First-principles data

* tetragonal Ti2TaNb5 (I4/mmm, no. 139): DFT-r2SCAN avg. Bader charge (Ti) 0.87 e, avg. Bader charge (Ta) -0.42 e, avg. Bader charge (Nb) -0.26 e
* hexagonal YCuO3 (P6_3cm, no. 185): DFT-r2SCAN avg. Bader charge (Y) 2.26 e, avg. Bader charge (Cu) 1.30 e, avg. Bader charge (O) -1.19 e
* triclinic V2O5 (P1, no. 1): r2SCAN+rVV10 avg. Bader charge (V) 2.28 e, avg. Bader charge (O) -0.91 e
* Mg3N2 (Ia-3): DFT-r2SCAN avg. Bader charge (Mg) 1.66 e, avg. Bader charge (N) -2.50 e
* monoclinic TiTeSe4 (C2/m, no. 12): r2SCAN+rVV10 avg. Bader charge (Ti) 1.73 e, avg. Bader charge (Te) 0.93 e, avg. Bader charge (Se) -0.67 e
* rhombohedral TaNi4Al3 (R-3m, no. 166): DFT-r2SCAN avg. Bader charge (Ta) 1.16 e, avg. Bader charge (Ni) -1.60 e, avg. Bader charge (Al) 1.75 e
* Fe4Ni7Ir (P-1): DFT-r2SCAN avg. Bader charge (Fe) 0.41 e, avg. Bader charge (Ni) -0.12 e, avg. Bader charge (Ir) -0.82 e
* LaMg9Zn3 (C2/m): DFT-r2SCAN avg. Bader charge (La) 1.02 e, avg. Bader charge (Mg) 1.03 e, avg. Bader charge (Zn) -3.23 e
* cubic MgZrNiRh (F-43m, no. 216): DFT-r2SCAN avg. Bader charge (Mg) 1.57 e, avg. Bader charge (Zr) 1.55 e, avg. Bader charge (Ni) -1.16 e, avg. Bader charge (Rh) -1.96 e
* orthorhombic ZrTiPt (Imma, no. 74): DFT-r2SCAN avg. Bader charge (Zr) 1.31 e, avg. Bader charge (Ti) 0.81 e, avg. Bader charge (Pt) -2.12 e
* monoclinic Sr5Au2N2 (C2/m, no. 12): r2SCAN+rVV10 avg. Bader charge (Sr) 1.28 e, avg. Bader charge (Au) -1.25 e, avg. Bader charge (N) -1.95 e
* monoclinic GdSbI6 (C2, no. 5): r2SCAN+rVV10 avg. Bader charge (Gd) 1.87 e, avg. Bader charge (Sb) 1.06 e, avg. Bader charge (I) -0.49 e
* ZnPtTeO6 (P-31c): DFT-r2SCAN avg. Bader charge (Zn) 1.47 e, avg. Bader charge (Pt) 1.65 e, avg. Bader charge (Te) 3.35 e, avg. Bader charge (O) -1.08 e
* LaBiMn2O6 (Pmc21): r2SCAN+U avg. Bader charge (La) 2.15 e, avg. Bader charge (Bi) 1.97 e, avg. Bader charge (Mn) 1.80 e, avg. Bader charge (O) -1.29 e
* YNi2Rh3 (P6/mmm): DFT-r2SCAN avg. Bader charge (Y) 1.84 e, avg. Bader charge (Ni) -0.12 e, avg. Bader charge (Rh) -0.53 e
* triclinic C4H7ONICl (P-1, no. 2): r2SCAN+rVV10 avg. Bader charge (C) 0.52 e, avg. Bader charge (H) 0.07 e, avg. Bader charge (O) -1.19 e, avg. Bader charge (N) -1.29 e, avg. Bader charge (I) 0.40 e, avg. Bader charge (Cl) -0.49 e
* orthorhombic GeSeS (Pmm2, no. 25): r2SCAN+rVV10 avg. Bader charge (Ge) 1.21 e, avg. Bader charge (Se) -0.50 e, avg. Bader charge (S) -0.71 e
* tetragonal Y2Ti2Ge2C (I4/mmm, no. 139): DFT-r2SCAN avg. Bader charge (Y) 1.62 e, avg. Bader charge (Ti) 1.42 e, avg. Bader charge (Ge) -2.01 e, avg. Bader charge (C) -2.07 e
* LaGa4Al (Cmcm): DFT-r2SCAN avg. Bader charge (La) 1.38 e, avg. Bader charge (Ga) -0.59 e, avg. Bader charge (Al) 0.99 e
* orthorhombic CaZnOS (Cmc2_1, no. 36): DFT-r2SCAN avg. Bader charge (Ca) 1.55 e, avg. Bader charge (Zn) 1.11 e, avg. Bader charge (O) -1.37 e, avg. Bader charge (S) -1.30 e
* monoclinic C8H10K2O10 (P2_1/c, no. 14): r2SCAN+rVV10 avg. Bader charge (K) 0.89 e, avg. Bader charge (H) 0.41 e, avg. Bader charge (C) 0.85 e, avg. Bader charge (O) -1.27 e
* tetragonal Y2Rh5AlB2 (P4/mbm, no. 127): DFT-r2SCAN avg. Bader charge (Y) 1.69 e, avg. Bader charge (Rh) -0.91 e, avg. Bader charge (Al) 1.54 e, avg. Bader charge (B) -0.19 e
* tetragonal La3RuPt2 (P4/mmm, no. 123): DFT-r2SCAN avg. Bader charge (La) 1.42 e, avg. Bader charge (Ru) -1.37 e, avg. Bader charge (Pt) -1.44 e
* orthorhombic SrMg4Cu (Pmma, no. 51): DFT-r2SCAN avg. Bader charge (Sr) 1.22 e, avg. Bader charge (Mg) 0.66 e, avg. Bader charge (Cu) -3.85 e
* trigonal HgCr2O7 (P3_2, no. 145): r2SCAN+rVV10 avg. Bader charge (Hg) 1.27 e, avg. Bader charge (Cr) 2.20 e, avg. Bader charge (O) -0.81 e
* orthorhombic SrCu5As3 (Cmcm, no. 63): DFT-r2SCAN avg. Bader charge (Sr) 1.44 e, avg. Bader charge (Cu) 0.18 e, avg. Bader charge (As) -0.77 e
* cubic NiIrCuGa (F-43m, no. 216): DFT-r2SCAN avg. Bader charge (Ni) 0.04 e, avg. Bader charge (Ir) -0.92 e, avg. Bader charge (Cu) 0.22 e, avg. Bader charge (Ga) 0.66 e
* monoclinic Ti5Cu2Ga5 (C2/m, no. 12): DFT-r2SCAN avg. Bader charge (Ti) 1.14 e, avg. Bader charge (Cu) -0.73 e, avg. Bader charge (Ga) -0.85 e
* tetragonal Ca6VO8 (I4/mmm, no. 139): r2SCAN+U avg. Bader charge (Ca) 1.54 e, avg. Bader charge (V) 2.18 e, avg. Bader charge (O) -1.43 e
* trigonal RhIrPd (P-3m1, no. 164): DFT-r2SCAN avg. Bader charge (Rh) 0.06 e, avg. Bader charge (Ir) -0.01 e, avg. Bader charge (Pd) -0.05 e
* GdFe4B (P6/mmm): DFT-r2SCAN avg. Bader charge (Gd) 1.43 e, avg. Bader charge (Fe) -0.14 e, avg. Bader charge (B) -0.87 e
* monoclinic TiMn3 (C2/m, no. 12): DFT-r2SCAN avg. Bader charge (Ti) 1.25 e, avg. Bader charge (Mn) -0.42 e